Simulation summary

Crystal  Space group  Case  Functional  Remark  Surface energy [J/m²]
(101) TiZn surface  P4/mmm, No. 123  13.5 Å slab  r2SCAN+rVV10  -  2.17
MnNi3Ga2  P-3m1  (11-20) surface, 8.1 Å film  DFT-LDA  doubtful: it includes the strain energy of another functional's geometry  2.06
(110) AuZnGe surface  F$\bar{4}$3m, No. 216  4.3 Å slab  HSE06 hybrid DFT  doubtful: it includes the strain energy of another functional's geometry  0.82
(110) ZrTiAg surface  I4mm, No. 107  8.7 Å slab  PET-OMat-S (machine-learned potential)  -  1.59
(100) Ti$_2$RuNiGe$_2$ surface  Pmn2$_1$, No. 31  3.8 Å slab  HSE03  doubtful: it includes the strain energy of another functional's geometry  1.95
(11$\bar{2}$0) Ti$_4$C$_2$SbP surface  P$\bar{6}$m2, No. 187  7.9 Å slab  r2SCAN meta-GGA  -  1.96
(11$\bar{2}$0) GaAl$_4$N$_2$As$_3$ surface  R3m, No. 160  5.5 Å slab  HISS  doubtful: it includes the strain energy of another functional's geometry  0.54
(100) ordered Hf$_{0.5}$Ti$_{0.5}$N surface  C2/m, No. 12  9.3 Å slab  DFT (PBEsol)  -  2.87
(11$\bar{2}$0) BaPd$_2$Ge surface  P6$_3$/mmc, No. 194  6.6 Å slab  BLYP  doubtful: it includes the strain energy of another functional's geometry  0.51
(100) ordered Cs$_{0.5}$Rb$_{0.5}$BiS$_2$ surface  C2, No. 5  15.7 Å slab  HSE06 hybrid DFT  doubtful: it includes the strain energy of another functional's geometry  0.19
(10$\bar{1}$0) ZrRhAs surface  P$\bar{6}$2m, No. 189  11.5 Å slab  r2SCAN meta-GGA  doubtful: the cell's symmetry or starting geometry may have kept it from a lower structure  2.00
(100) Hf$_2$Ge surface  I4/mcm, No. 140  13.1 Å slab  SevenNet-l3i5 (machine-learned potential)  -  2.06